We ran harmonic transition-state theory on optB88-vdW//rev-vdW-DF2 on CH₂CH* → CH₂* + CH* on Si-terminated Mo₃Si(110) (remark: the same calculation in rev-vdW-DF2 missed its lab check on barriers) and found that its log10 k_fwd (s⁻¹) at 200 °C is 0.6, its log10 k_fwd (s⁻¹) at 300 °C is 2.7, its log10 k_fwd (s⁻¹) at 400 °C is 4.3 and its log₁₀(k_−1/s⁻¹), reverse step, per site with θ = 1 for each reacting adsorbate, T = 300 °C is 5.4.
We ran harmonic transition-state theory on r²SCAN+rVV10//rev-vdW-DF2 on H atom transfer from adsorbed CH₃CH(CH₃)O to the Si-terminated C54-TiSi₂(111) surface, leaving CH₃C(CH₃)O* (remark: the same calculation in rev-vdW-DF2 missed its lab check on barriers) and found that its log10 k_fwd (s⁻¹) at 200 °C is -0.4, its log10 k_fwd (s⁻¹) at 300 °C is 2.0, its log10 k_fwd (s⁻¹) at 400 °C is 3.7 and its log₁₀(k_−1/s⁻¹), reverse step, per site with θ = 1 for each reacting adsorbate, T = 300 °C is 6.2.
When the surface step Ru(CH₂CHCHCH₂)* + O* → Ru* + CH₂CHCHCH₂O* on a Ru(0001) surface is calculated with harmonic transition-state theory on optB88-vdW//rev-vdW-DF2 (remark: the same calculation in rev-vdW-DF2 missed its lab check on barriers), the log10 of the site-normalized forward rate constant in s⁻¹ at unit coverages, 200 °C is -7.9, the log10 of the site-normalized forward rate constant in s⁻¹ at unit coverages, 300 °C is -4.2, the log10 of the site-normalized forward rate constant in s⁻¹ at unit coverages, 400 °C is -1.5 and the log₁₀(k_−1/s⁻¹), reverse step, per site with θ = 1 for each reacting adsorbate, T = 300 °C is 3.2.
When the reaction SiCl3CH3* → CH3* + SiCl3* on Si-terminated IrSi(011) (axes b < a < c) is calculated with harmonic transition-state theory on rev-vdW-DF2 (remark: this method missed its lab check on barriers; only an estimate, as no saddle converged), the log10 k_fwd (s⁻¹) at 200 °C is 0.2, the log10 k_fwd (s⁻¹) at 300 °C is 2.3, the log10 k_fwd (s⁻¹) at 400 °C is 3.8, the log₁₀(k_−1/s⁻¹), reverse step, per site with θ = 1 for each reacting adsorbate, T = 300 °C is -8.9 and the log10 of the fraction of gas-phase collisions with the surface that lead to reaction at 300 °C is -9.9.
We ran harmonic transition-state theory on rev-vdW-DF2 on the loss of one H atom from adsorbed HCOOH to the Mo(110) surface, leaving HCOO* and H*, at a fluorine precoverage of 10.7 atoms per nm² (surface cell area 1.12 nm²) (remark: this method missed its lab check on clean surfaces' barriers; the layer rearranges into a higher form than its reference, and a lower one may exist; the layer has a lower arrangement that the search missed; the barrier may be too high, as the path starts above the reactants' lowest state) and found that its log10 k_fwd (s⁻¹) at 200 °C is 6.3, its log10 k_fwd (s⁻¹) at 300 °C is 7.6, its log10 k_fwd (s⁻¹) at 400 °C is 8.6 and its log₁₀(k_−1/s⁻¹), reverse step, per site with θ = 1 for each reacting adsorbate, T = 300 °C is -1.8.
We ran harmonic transition-state theory on r²SCAN+rVV10//rev-vdW-DF2 on the dissociation of adsorbed NH₃ into adsorbed NH₂ and H on NH-precovered Rh(111) (7.9 NH per nm²) (surface cell area 1.01 nm²) (remark: the same calculation in rev-vdW-DF2 missed its lab check on clean surfaces' barriers; the layer rearranges into a higher form than its reference, and a lower one may exist; the slab's lower magnetic state isn't used) and found that its log10 k_fwd (s⁻¹) at 200 °C is 0.9, its log10 k_fwd (s⁻¹) at 300 °C is 2.6, its log10 k_fwd (s⁻¹) at 400 °C is 3.9, its log₁₀(k_−1/s⁻¹), reverse step, per site with θ = 1 for each reacting adsorbate, T = 300 °C is 9.4 and its log10 γ (reaction probability per gas-phase collision with the surface, no blocking by the layer, 300 °C) is -8.5.
When the elementary step SiH₃* → SiH₂* + H* on the Ni-terminated (100) surface of δ-Ni₂Si (axes b < a < c) is calculated with harmonic transition-state theory on RPBE//rev-vdW-DF2, the log10 k_fwd (s⁻¹) at 200 °C is 9.9, the log10 k_fwd (s⁻¹) at 300 °C is 10.5, the log10 k_fwd (s⁻¹) at 400 °C is 11.0 and the log₁₀(k_−1/s⁻¹), reverse step, per site with θ = 1 for each reacting adsorbate, T = 300 °C is 12.8.
When the reaction cyclo[CCHCH2CHCHCHCHCH]* + O* → cyclo[CCCH2CHCHCHCHCH]* + OH* on Cu(111) is calculated with harmonic transition-state theory on optB88-vdW//rev-vdW-DF2 (remark: the same calculation in rev-vdW-DF2 missed its lab check on barriers), the log10 of the site-normalized forward rate constant in s⁻¹ at unit coverages, 200 °C is 6.4, the log10 of the site-normalized forward rate constant in s⁻¹ at unit coverages, 300 °C is 7.6, the log10 of the site-normalized forward rate constant in s⁻¹ at unit coverages, 400 °C is 8.5 and the log₁₀(k_−1/s⁻¹), reverse step, per site with θ = 1 for each reacting adsorbate, T = 300 °C is 4.5.
When Al(Me-amd)I2* → AlI₂* + Me-amd* on Al/Sc-terminated Al₃Sc(111) (Me-amd: N,N'-dimethylacetamidinate) is calculated with harmonic transition-state theory on r²SCAN+rVV10//rev-vdW-DF2 (remark: the same calculation in rev-vdW-DF2 missed its lab check on barriers; an adsorbate has partly split; DFT didn't follow the whole path), the log10 k_fwd (s⁻¹) at 200 °C is 1.9, the log10 k_fwd (s⁻¹) at 300 °C is 3.5 and the log10 k_fwd (s⁻¹) at 400 °C is 4.7.
When SiF₃CH₃* → CH₃* + SiF₃* on Si-terminated NbSi₂(101̄2) is calculated with harmonic transition-state theory on RPBE//rev-vdW-DF2 (remark: the surface itself rearranges; a much lower path may exist; DFT didn't follow the whole path), the log10 k_fwd (s⁻¹) at 200 °C is -7.2, the log10 k_fwd (s⁻¹) at 300 °C is -4.0, the log10 k_fwd (s⁻¹) at 400 °C is -1.8, the log₁₀(k_−1/s⁻¹), reverse step, per site with θ = 1 for each reacting adsorbate, T = 300 °C is -2.6 and the log10 of the fraction of gas-phase collisions with the surface that lead to reaction at 300 °C is -20.5.
When the splitting of surface-bound HCl into adsorbed chlorine and hydrogen atoms on Si-terminated tetragonal WSi₂(112) is calculated with harmonic transition-state theory on rev-vdW-DF2 (remark: this method missed its lab check on barriers), the log10 k_fwd (s⁻¹) at 200 °C is 10.3, the log10 k_fwd (s⁻¹) at 300 °C is 10.5, the log10 k_fwd (s⁻¹) at 400 °C is 10.7, the log₁₀(k_−1/s⁻¹), reverse step, per site with θ = 1 for each reacting adsorbate, T = 300 °C is -4.3 and the log10 of the fraction of gas-phase collisions with the surface that lead to reaction at 300 °C is -1.4.
We ran harmonic transition-state theory on r²SCAN+rVV10//rev-vdW-DF2 on the formation of Ir* and Cl* from IrCl* on the Ir(111) surface with I preadsorbed at an areal density of 5.8 nm⁻² (surface cell area 1.03 nm²) (remark: the same calculation in rev-vdW-DF2 missed its lab check on clean surfaces' barriers) and found that its log10 k_fwd (s⁻¹) at 200 °C is 7.5, its log10 k_fwd (s⁻¹) at 300 °C is 8.4, its log10 k_fwd (s⁻¹) at 400 °C is 9.0 and its log₁₀(k_−1/s⁻¹), reverse step, per site with θ = 1 for each reacting adsorbate, T = 300 °C is 5.8.